Calculated properties

amorphous InGaZnO4 of low density (4.75 g/cm³), Zn atom (bonded to 4 O; 3.52 Å from the defect) at an O vacancy holding one H (charge +1; as H on metal; the missing O was bonded to 2 In, 1 Ga and 1 Zn; nearest metals Ga at 2.0 Å, In at 2.0 Å, In at 2.5 Å, Zn at 2.8 Å and Zn at 3.5 Å)
functional: r2SCAN
remark: such values missed their lab check; a learned potential made the glass
quadrupole coupling C_Q of ⁶⁷Zn: -18.5 MHz
field-gradient asymmetry η: 0.86